Q: What does PBEsol give for the band of the O-H stretch of weakly hydrogen-bonded OH bonded to Si (the 2nd highest in wavenumber of 3 such; one mode per cell) at the reacting site after the step O-H* + HfI4 → O-HfI3* + HI on α-cristobalite SiO2(101) with 4.9 single silanols per nm² (1.6 nm² cell) (remark: such values missed their lab check in r2SCAN+rVV10; the product may have lower forms)?
A: The harmonic frequency is 3471 cm-1.